DFT results

| Compound | Space group | Method | Energy relative to the composition-weighted average of HfTi<sub>2</sub>In and HfZr<sub>2</sub>In in their P4/mmm forms [meV per atom] |
|---|---|---|---|
| InTiZrHf | Pmmm | PET-OMat-S (machine-learned potential) | 12.24 |